Simulation summary

We ran DFT (PBE) on Hf3CoPd2Ge3 (space group Amm2) and found that its density of states within about 0.2 eV of the Fermi level is 0.591 states/eV per atom.

We ran DFT (PBEsol) on WC-type NV (space group P-6m2) (remark: doubtful) and found that its density of states within about 0.2 eV of the Fermi level is 0.151 states/eV per atom.

When HfNbC2 (space group P4/mmm) is calculated with DFT (PBEsol), the density of states within about 0.2 eV of the Fermi level is 0.305 states/eV per atom and the mean Fermi velocity is 6.962 10⁵ m/s.

We ran DFT (PBE) on FeCoNi2 (space group Pmm2) (+0.5% uniaxial strain along [001]) and found that its density of states within about 0.2 eV of the Fermi level is 1.027 states/eV per atom, its mean Fermi velocity is 2.631 10⁵ m/s, its spin polarisation near the Fermi level is -70.37 %, its largest spin moment on one atom is 2.783 μB, its energy relative to the unstrained cell is 0.183 meV/atom and its uniaxial stress, positive in tension is 1.114 GPa.

We ran DFT (PBE) on P2Se3V3 (space group P-62m) and found that its density of states within about 0.2 eV of the Fermi level is 0.736 states/eV per atom, its spin polarisation near the Fermi level is 23.37 % and its largest spin moment on one atom is 0.824 μB.

We ran r2SCAN meta-GGA on Fe2Ni (space group I4/mmm) and found that its density of states within about 0.2 eV of the Fermi level is 0.690 states/eV per atom, its mean Fermi velocity is 4.203 10⁵ m/s, its spin polarisation near the Fermi level is -58.59 % and its largest spin moment on one atom is 2.847 μB.

We ran PW91 on Cd2MnO4Zn (space group P3m1) and found that its density of states within about 0.2 eV of the Fermi level is 0.087 states/eV per atom, its spin polarisation near the Fermi level is 57.67 % and its largest spin moment on one atom is 4.152 μB.

When NbRu (space group P4/mmm) (at 12 GPa) is calculated with DFT (PBEsol), the density of states within about 0.2 eV of the Fermi level is 1.104 states/eV per atom and the mean Fermi velocity is 4.895 10⁵ m/s.

When CMo2N2Nb (space group P3m1) (+4.5% shear strain between [0001] and [11-20]) is calculated with DFT-LDA, the density of states within about 0.2 eV of the Fermi level is 0.318 states/eV per atom.

When NbO6Sc2Sr (space group P4/mmm) (at 3 GPa) is calculated with DFT (PBEsol), the density of states within about 0.2 eV of the Fermi level is 0.291 states/eV per atom.

We ran DFT (PBE) on GeNiPdSi (space group Pm) (+3% biaxial strain in the (001) plane) and found that its density of states within about 0.2 eV of the Fermi level is 0.258 states/eV per atom, its energy relative to the unstrained cell is 14.85 meV/atom and its mean in-plane stress, positive in tension is 5.152 GPa.

We ran revPBE on NiPt3Si4 (space group Pm) (+2% biaxial strain in the (001) plane, other dimensions held) and found that its density of states within about 0.2 eV of the Fermi level is 0.263 states/eV per atom.